We ran r2SCAN+rVV10 on a C atom (in C2H4; bonded to 2 H and C, and to Si of the surface) of reacted C2H4 (inserted into a surface Si-O bond) on dried a-SiO₂ with strained, exposed Si atoms and 1.4 free OH groups per nm² (θ = 0.69 nm⁻²) (remark: one small patch, and a learned potential made the glass; the surface is metastable, as it has a lower form; other products may be lower) and found that its d(C–H) is 1.09 angstrom, its C–C bond length is 1.52 angstrom, its d(C–Si_surf) is 1.85 angstrom and its height z (z = 0 at the top heavy atom of the adsorbate-free surface) is 0.0 angstrom.

When a C atom (bonded to 3 H and N; C-N 1.48 Å; one of 5 alike) of intact adsorbed HfCp(NMe2)3 on Mo(110) with half a monolayer of O adsorbed at three-fold hollows in a (2×1) pattern (θ = 0.89 nm⁻²) is calculated with r2SCAN+rVV10 (remark: at best metastable, as a reacted form is lower), the d(C–H) is 1.09 angstrom and the height z (z = 0 at the top heavy atom of the adsorbate-free surface) is 1.8 angstrom.

When a C atom (bonded to H and 2 N; C-N 1.33 to 1.34 Å) of intact adsorbed 1,2,4-triazole on non-crystalline HfO₂ carrying 6.7 OH per nm² of surface (θ = 0.84 nm⁻²) is calculated with r2SCAN+rVV10 (remark: one small patch, and a learned potential made the glass), the d(C–H) is 1.08 angstrom and the height z (z = 0 at the top heavy atom of the adsorbate-free surface) is -0.6 angstrom.

When a C atom (bonded to 2 H and C, and to Al of the surface) of intact adsorbed AlEt3 on amorphous Al2O3 with 7.2 F per nm² (coverage 0.90 per nm²) is calculated with r2SCAN+rVV10 (remark: one small patch, and a learned potential made the glass; the surface is metastable, as it has a lower form; partly dissociated, with a bond stretched by over 18%; a bond of the surface opens), the d(C–H) is 1.11 angstrom, the C–C bond length is 1.53 angstrom, the d(C–Al_surf) is 2.00 angstrom and the height z (z = 0 at the top heavy atom of the adsorbate-free surface) is 0.5 angstrom.

When a C atom (bonded to H, 2 C and Ru; one of 5 alike) of intact adsorbed Ru(EtCp)2 on bare Ru(0001) (coverage 0.99 per nm²) is calculated with r2SCAN+rVV10 (remark: at best metastable, as a reacted form is lower), the d(C–H) is 1.08 angstrom, the C–C bond length is 1.43 angstrom, the d(C–Ru) is 2.17 angstrom and the height z (z = 0 at the top heavy atom of the adsorbate-free surface) is 5.7 angstrom.